{"formula": "amorphous In-Ga-Zn oxide (In:Ga:Zn = 2:3:1)", "case": "O atom (bonded to 3 Ga at 1.86 to 1.89 Å), defect-free, quenched sample 3", "xc": "r²SCAN with semicore states", "remark": "such values missed their lab check; a learned potential made the glass", "electric quadrupole coupling constant C_Q of the O-17 nucleus [MHz]": 5.20}
{"formula": "fluorinated α-Al2O3(0001), with 15.3 F per nm²", "case": "reaction Al(dmae)3* → Al vacancy + Al(dmae)3(g) (dmae = 2-dimethylaminoethoxide) at a top Al atom (originally bonded to 3 O and 3 F), 1.37 nm² cell", "xc": "ωB97M-V//r²SCAN+rVV10", "remark": "not checked against measurements; a state may be metastable; crowded by its periodic images", "desorption energy of the volatile etch product [eV]": 3.61}
{"formula": "Zn(C2H5)F* dissociation into ZnF* and C2H5* on Pt(111)", "xc": "optB88-vdW//rev-vdW-DF2", "remark": "the same calculation in rev-vdW-DF2 missed its lab check; the saddle is mainly another motion than the bond's breaking", "forward activation barrier from the adsorbed reactant [eV]": 0.19, "ETS relative to the gas-phase reactant [eV]": -1.04}
{"formula": "O vacancy close to the o-Hf0.5Zr0.5O2(100)/a-SiO2 heterointerface", "case": "1.8 Å into the amorphous SiO2 from interface 1, total charge 0, reaction: Si-Si + HF → Si-F + H-Si", "xc": "HISS + transition-state theory with a kT/h prefactor", "remark": "one path at one site in one model; an end point may not be fully relaxed; may include a change elsewhere in the stack; the path dips below its end; the products have a lower arrangement; not checked against measurements", "zero-point-corrected log10 of the reverse reaction rate in s⁻¹ at 125 °C": -11.9, "zero-point-corrected log10 of the reverse reaction rate in s⁻¹ at 400 °C": -1.5}
{"formula": "single W adatom at an A step (with a square microfacet) of Pd(111)", "xc": "DFT-PBEsol", "remark": "the same calculation in r2SCAN+rVV10 missed its lab check on barriers; the adatom is metastable, as it's lower once it enters or rearranges the surface", "migration barrier along the step bottom, by hopping [eV]": 0.984}
{"formula": "monoclinic HfO2", "case": "W_{Hf}–H_{i} complex, charge 0, spin 1/2, about C1 symmetry, nucleus: W with 1 H at 1.64 Å and 7 O at 2.01 to 2.23 Å, part of the defect and with the most spin", "xc": "DD-PBE0 on HSE06 geometries", "remark": "transition-metal guests' couplings missed their lab check; much of the isotropic part may be the PAW potential's error; the PAW potential made test molecules' isotropic parts too large; the orbital term is left out, and may be large; the isotropic part lacks core polarization", "isotropic hyperfine parameter a for ¹⁸³W [MHz]": -235}
{"formula": "a-GaZnO (Ga:Zn = 2:1)", "case": "Ga atom (bonded to 5 O; 3.92 Å from the defect) at an O vacancy holding one H (charge +1; as H on metal; the missing O was bonded to 2 Ga and 1 Zn; nearest metals Ga at 1.6 Å, Zn at 1.9 Å, Ga at 2.1 Å, Zn at 3.4 Å and Zn at 3.7 Å)", "xc": "HSE06 on r²SCAN geometries", "remark": "such values missed their lab check; a learned potential made the glass", "nuclear quadrupole coupling constant C_Q of ⁷¹Ga [MHz]": -22.7}
{"formula": "adsorbate-free GaAs(001)-β2(2×4)", "case": "neutral Cd atom on Ga's site, 2.55 nm² surface cell", "xc": "rev-vdW-DF2//r²SCAN+rVV10", "remark": "r2SCAN+rVV10 missed its lab check; a carrier lies partly on the slab's underside; may include the trapping of the dopant's carrier", "ΔE_seg(6→2, 4-fold site), negative = favourable [eV]": -0.08, "segregation energy from the sixth atomic layer to the second atomic layer (a threefold site), negative if favourable [eV]": -0.30, "segregation energy from the sixth to the fourth atomic layer, negative if favourable [eV]": -0.15}
{"formula": "thermal ALD of MoSi2 on Si-terminated hexagonal MoSi2(10-11) from MoH2Cp2, then Si3H8", "case": "doses: 10 Pa for 2 s then 100 Pa for 10 s, with 5 s purges", "xc": "a mean-field microkinetic model on optB88-vdW//rev-vdW-DF2 (worse than guessing on published processes)", "remark": "this model missed its lab check; growth from the precursor alone may be false; the model has no sink for the precursor's carbon, so any that stays limits growth; saturation is unsure, as dense layers rebuild the surface; no growth of MoSi2, with solid C favoured; that may be false, as this functional puts deposition too far uphill", "net Mo growth per cycle at 300 °C [atoms/nm²]": 0.0068, "net Si growth per cycle at 300 °C [atoms/nm²]": 0.014}
{"formula": "amorphous HfO2 layer between (001)-oriented TiN electrodes", "case": "added O atom (bonded to 6 Ti at 2.17 to 2.21 Å; 4.2 Å into the electrode from the electrode's outer plane) at O on N's site (4.2 Å into the electrode from the electrode's outer plane) in a stack", "xc": "DFT-r2SCAN", "remark": "one small model of the interface; the stack has a lower, rebuilt form", "ground-state net Bader charge on the oxygen atom [e]": -1.46}
{"formula": "reaction Ni(CO)4* → Ni(CO)3* + CO* on Si-terminated NiSi2(111) precovered with 2.6 N(CH3)2 per nm²", "case": "surface cell area 1.15 nm²", "xc": "RPBE//rev-vdW-DF2", "ETS relative to the gas-phase reactant [eV]": 2.37}
{"formula": "tetragonal (P42/nmc) HfO2 with Sc on 12.5% of the cation sites and compensating vacancies on 3.12% of the O sites", "case": "clamped to the polar phase's (111) plane at 0% biaxial strain, in its own lowest orientation, one quasi-random Hf28Sc4O62 cell", "xc": "HSE06 on r²SCAN+rVV10 geometries", "remark": "not checked against measurements; the tetragonal cell is distorted, and is tetragonal only on average", "HOMO offset relative to the polar Pca2_1 film, with levels aligned at the anions [eV]": -0.06, "E_CBM − E_CBM(polar Pca21 film), aligned at the anions [eV]": 0.48}
{"formula": "gas-phase ligand exchange Ta((CH3)3CN)(N(CH3)2)3 + SiH2Cl2 → TaH((CH3)3CN)(N(CH3)2)2 + SiHCl2N(CH3)2", "xc": "transition-state theory with Eckart tunneling on ωB97M-V//ωB97X-D3(BJ)", "remark": "not checked against measurements", "high-pressure-limit log₁₀(reaction efficiency per collision) at 100 °C": -9.7, "high-pressure-limit log₁₀(reaction efficiency per collision) at 200 °C": -9.0, "high-pressure-limit log₁₀(reaction efficiency per collision) at 300 °C": -8.6, "high-pressure-limit log₁₀(reaction efficiency per collision) at 400 °C": -8.3}
{"formula": "zinc blende AlAs", "sg": "F-43m, no. 216", "case": "Si_{Al}–V_{As} complex, ground-state structure at each charge state q", "xc": "DFT-HSE06", "remark": "not checked against measurements", "(0/-1) charge transition level above the VBM at -1.5% hydrostatic volume change [eV]": 1.561, "(0/-1) charge transition level above the VBM at +1.5% hydrostatic volume change [eV]": 1.610, "ε(0/-1) − E_VBM at +2% (001) biaxial strain, lowest-energy orientation [eV]": 1.445, "ε(0/-1) − E_VBM for the lowest-energy orientation under [110] uniaxial stress at +1% strain [eV]": 1.558}
{"formula": "WF6 adsorbed on bare tetragonal SrTiO3(001), TiO2-ended", "case": "coverage 0.83 per nm², intact", "xc": "r²SCAN+rVV10", "remark": "not checked against measurements; the real surface's reconstruction is left out; at best metastable, as a reacted form is lower in r2SCAN+rVV10", "energy of adsorption, negative when adsorption is favorable [eV]": -2.54}
{"formula": "Si vacancy with added 4 H near the interface of SiO2 on Si0.75Ge0.25(001) strained to Si", "case": "in the Si0.75Ge0.25, 3.5 Å away from interface 1", "xc": "DFT-HSE06", "remark": "one site in one model; a nearby site is lower; a lower state of another sort isn't counted; includes a wider rearrangement of the stack; not checked against measurements", "binding energy (positive if bound) relative to 4 separate atoms of interstitial H 8.3 Å into the Si0.75Ge0.25 (Fermi level at the VBM of Si0.75Ge0.25) [eV]": 7.29, "binding energy (positive if bound) relative to 4 separate atoms of interstitial H 8.3 Å into the Si0.75Ge0.25 (Fermi level at mid-gap of Si0.75Ge0.25) [eV]": 9.08}
{"formula": "α-cristobalite SiO2(101) with 4.9 single silanols per nm²", "case": "band of the rock of CH3 bonded to N (mixed with the antisymmetric deformation of CH3 bonded to N; Si-N stretch of N bonded to two C and Si; the highest in wavenumber of 4 such; one mode per cell) at the reacting site after the step O-H* + SiMe2(NMe2)2 → O-SiMe(NMe2)2* + CH4, 1.6 nm² cell", "xc": "DFT-PBEsol", "remark": "not checked against measurements; the product may have lower forms", "out-of-plane IR intensity per cell [km/mol]": 3.7}
{"formula": "fluorinated anatase TiO2 (101) surface bearing 5.2 terminal F/nm² and 5.2 bridging F/nm², after 3.4 O/nm² were each substituted by 2 F", "case": "reaction O(surface) + F2(g) → 2 F(surface) + 1/2 O2(g), 1.16 nm² surface cell", "xc": "rev-vdW-DF2//r²SCAN+rVV10", "remark": "not checked against measurements; a rebuilt layer, which a real surface needn't reach", "mean energy change of the reaction on going from zero to this coverage [eV]": -3.69}
{"formula": "zinc-blende GaP", "sg": "F-43m", "case": "vacancy of Ga next to a vacancy of P, charge 0", "xc": "DFT-r2SCAN", "avg. Bader charge (3 P sites, 2.7 Å from defect center) [e]": -0.68, "avg. Bader charge (3 Ga sites, 3.4 Å from defect center) [e]": 0.74, "avg. Bader charge (6 Ga sites, 4.0 Å from defect center) [e]": 0.78, "avg. Bader charge (3 Ga sites, 4.7 Å from defect center) [e]": 0.78, "avg. Bader charge (2 P sites, 4.9 Å from defect center) [e]": -0.80}
{"formula": "amorphous indium gallium zinc oxide with an atomic ratio of In:Ga:Zn = 1:4:1", "case": "O atom (neighbours Ga at 1.91 Å (which has 5 O), Zn at 2.03 Å (5 O), Zn at 2.06 Å (4 O), In at 2.11 Å (6 O)), melt-quench model no. 7, without defects, 1 eV smearing, energy calibration from the experimental ZnO peak position", "xc": "r²SCAN with half a core hole", "remark": "such values missed their lab check; a learned potential made the glass", "X-ray absorption onset E_onset at the O K edge (0.25 Mb criterion) [eV]": 532.19, "E_centroid (O K-edge XAS, 528–548 eV) [eV]": 539.14, "oxygen K-edge absorption peak energy (1st of 3 peaks) [eV]": 533.4, "energy position of oxygen K-edge XANES peak 2 of 3 [eV]": 537.6, "photon energy at the 3rd of 3 O K-edge absorption maxima [eV]": 539.3}
{"formula": "single Ni adatom on 1L-MoSe2", "xc": "r²SCAN+rVV10", "shortest distance to an Se atom at the most stable adsorption site [Å]": 2.21, "vertical distance above the outermost atom of the clean surface, at the minimum-energy site [Å]": 0.96, "atoms-in-molecules (AIM) charge at the lowest-energy site [e]": 0.25, "absolute value of the Hirshfeld-projected spin moment on the adatom, most stable site [Bohr magnetons]": 0.00}
{"formula": "hafnium zirconium oxide (HfZrO4)", "sg": "Pc, no. 7", "case": "Si_{Hf}–Si_{Hf} complex, polar orthorhombic phase, Hf and Zr in alternate (001) planes, charge +1, spin 1/2, about C1 symmetry, nucleus: Si with 4 O at 1.64 to 1.67 Å, part of the defect, 2.88 Å from the atom with the most spin", "xc": "DD-PBE0 on HSE06 geometries", "remark": "a lower, rearranged state exists; the isotropic part lacks core polarization", "²⁹Si Fermi contact term [MHz]": 2.59, "²⁹Si anisotropic HFCC A_aniso (A∥ = A_iso + 2A_aniso) [MHz]": -0.36}
{"formula": "a-Si3N4 surface at coverages of 4.3 nm⁻² for NH2 and 4.3 nm⁻² for NH", "case": "etch step (*N)SiF3 + HF(g) → *NH + SiF4(g) (HF breaking the last Si-N back bond; once the site has reacted with 2 HF; the site also has a dative bond to *NH2), silicon atom with starting bonds of 1.61, 1.61 and 1.63 Å to fluorine and 1.73 and 2.15 Å to nitrogen, losing the 1.73 Å bond, 1.16 nm² simulation cell", "xc": "HSE06-D3(BJ)//r²SCAN+rVV10 with a ωB97M-V cluster correction", "remark": "not checked against measurements; one patch of a glass that a learned potential made; one site of one small amorphous model; the surface is metastable, as it has a lower form", "E_ads = E(surface + reactant) − E(surface) − E(reactant) [eV]": -0.85}
{"formula": "the reaction Ni(tmeda)Cl2* → Ni(CH3N(CH3)CH2CHN(CH3)CH3)Cl2* + H* on Al/Ni-terminated NiAl(110) precovered with 3.0 CH3CH(CH2)CH3 per nm²", "case": "1.64 nm² cell, tmeda: tetramethylethylenediamine", "xc": "r²SCAN+rVV10//rev-vdW-DF2", "remark": "the same calculation in rev-vdW-DF2 missed its lab check on clean surfaces' barriers; the layer rearranges into a higher form than its reference, and a lower one may exist; may be bound too weakly, as this method favours another spin", "forward activation barrier from the adsorbed reactant [eV]": 2.58, "ETS relative to the gas-phase reactant [eV]": 1.71, "ETS(covered) − ETS(clean), both relative to the gas phase [eV]": 0.89}